DFT results

ferroelectric LiNbO₃ [R3c, #161] by rSCAN → theoretical Eg 3.9 eV; vs experiment: band gap 4.2 eV (trigonal, single crystal)
cubic CHf₄N₃ [Pm-3m, #221] by DFT (PBE) → electronic density of states near the Fermi level (within about 0.4 eV) 0.283 states/eV per atom
Hf5Zr2N7 [R-3m], Pb substituting for Hf (site 2 of 3), 20% Pb by DFT (PBE) → electronic density of states near the Fermi level (within about 0.4 eV) 0.215 states/eV per atom
NiMg [Pm-3m], (110) surface, 8.5 Å film by SevenNet-l3i5 (machine-learned potential) → surface formation energy 1.0 J m⁻²
orthorhombic NbO₅Sb [Cmc2₁, #36] by DFT (r2SCAN) (remark: doubtful: it includes the strain energy of another functional's geometry) → formation enthalpy -2.1 eV atom⁻¹
rhombohedral AgAu [R-3m, #166] by DFT (PBEsol) → electronic density of states near the Fermi level (within about 0.2 eV) 0.271 states/eV per atom, mean carrier speed at the Fermi energy 13.24 10⁵ m/s
monoclinic GeN₄Si₂ [Pm, #6], Ga_{Ge} (site 1 of 2), site fraction 1/4 by DFT (r2SCAN) → unit cell dimension a 7.770 Å, b 2.966 Å, lattice parameter c 7.773 Å, mean dopant-site bond length (CN = 4) 1.859 Å, atomic volume change ΔΩ/Ω0 0.903 %
CuPt-ordered InGaP2 [R3m], (11-20) surface, 4.1 Å film by DFT (PBEsol) → valence band maximum below the vacuum level 5.5 eV
orthorhombic Ag₂BaSe₄Ti [I222, #23], (0 1 0) slab, 3.7 Å thick film by DFT (PBE) → electron affinity 4.2 eV
Mg2CdPI2Cl [P4/mmm], neutral Cd-on-P antisite, 28-atom cell, from the pure elements by MACE-MPA-0 (machine-learned potential) → E_f 0.6 eV
rhombohedral ordered Sn₀.₅Ge₀.₅ [R-3m, #166] by PET-OMat-S (machine-learned potential) → cell volume per atom 30 Å3/atom
trigonal AsIIr [P3m1, #156], atomically thin sheet, thickness of 4 layers by optB88-vdW → energy of cleavage 0.6 J m⁻²
Sc2PBrCl2 [P4/mmm] by DFT-LDA (remark: doubtful) → electronic density of states near the Fermi level (within about 0.4 eV) 0.344 states/eV per atom
Pt4SeS7 [P3m1], sheet, 2 layers by DFT (PBE) (remark: doubtful) → valence band maximum below the vacuum level 5.8 eV
orthorhombic ordered W₀.₅Mo₀.₅ [Cmmm, #65] by DFT (PBE) → electronic density of states near the Fermi level (within about 0.2 eV) 0.543 states/eV per atom, mean carrier speed at the Fermi energy 7.577 10⁵ m/s
orthorhombic P₂W [Cmc2₁, #36], (0 1 0) slab, 11.1 Å thick film by PW91 → electronic density of states near the Fermi level (within about 0.2 eV) 0.369 states/eV per atom